Computed values

α-cristobalite SiO2(101) with a single-silanol density of 4.9 nm⁻², band of the skeletal bend at C bonded to three C and N (mixed with the skeletal bend at Mo bonded to three N and O; rock of CH3 bonded to C; one mode per cell) at the reacting site after the step O-H* + Mo(NtBu)2(NMe2)2 → O-Mo(NtBu)2(NMe2)* + HNMe2, 1.6 nm² surface cell by PBEsol (remark: such values missed their lab check in r2SCAN+rVV10; the product may have lower forms) → wave number (harmonic) 448 cm-1
H-terminated Si(111) (one H per surface Si atom), band of the antisymmetric Hf-N stretch of N bonded to two C and Hf (mixed with the rock of CH3 bonded to C; one mode per cell) at the reacting site after the step Si-H* + Hf(NEtMe)4 → Si-Hf(NEtMe)3* + HNEtMe, 1.2 nm² surface cell by rev-vdW-DF2 (remark: the product may have lower forms) → wave number (harmonic) 567 cm-1
wurtzite GaN (P63mc), As on N's site next to P on N's site, charge 0, C1 symmetry, local vibrational mode: the highest of 3, mainly a stretch of Ga-P, in a phonon gap by HSE06 at r²SCAN's lattice (remark: its lab check passed, but had no case like this) → wave number within the harmonic approximation 494 cm-1
hydroxylated (-111) surface of monoclinic HfO2 with 2.3 terminal OH/nm² and 2.3 bridging OH/nm², band of the bend of OH bonded to two Hf (the higher in wavenumber of 2 such; 2 modes per cell) at the reacting site before the step O-H* + MoF6 → O-MoF5* + HF, 1.3 nm² surface cell by rev-vdW-DF2 (remark: such values missed their lab check in r2SCAN+rVV10; other bonds also changed, which the equation doesn't show) → intensity-weighted mean harmonic frequency 1074 cm-1
NH2/NH-terminated β-Si3N4(0001) (6.0 NH2 nm⁻², 6.0 NH nm⁻²), band of the rock of CH3 bonded to N (the lower in wavenumber of 2 such; one mode per cell) at the reacting site after the step N-Hf(NH2)(NEtMe)2* + NH3 → N-Hf(NH2)2(NEtMe)* + HNEtMe (earlier: Hf(NEtMe)4 binds at N-H and loses NEtMe as HNEtMe, then NH3 replaces the grafted group's NEtMe with NH2, releasing HNEtMe), 1.5 nm² surface cell by rev-vdW-DF2 (remark: such values missed their lab check in r2SCAN+rVV10; the product may have lower forms) → wave number (harmonic) 1077 cm-1
Ru(0001) with 0.25 ML of O in hcp hollows, (2×2), band of the skeletal bend at N bonded to two C, Ru and Ti (mixed with the Ti-N stretch of N bonded to two C, Ru and Ti; the higher in wavenumber of 2 such; one mode per cell) at the reacting site after the step Ti(NMe2)4 → Ti(NMe2)3* + NMe2*, 1.0 nm² surface cell by PBEsol (remark: such values missed their lab check in r2SCAN+rVV10; the product may have lower forms) → wave number (harmonic) 490 cm-1
wurtzite aluminium nitride (P6_3mc, hexagonal), complex of the N self-interstitial and Y incorporated on the Al sublattice, charge 0, Cs symmetry, local vibrational mode: the only one, mainly a stretch of N-N by PBEsol at r²SCAN's lattice → wave number within the harmonic approximation 1319 cm-1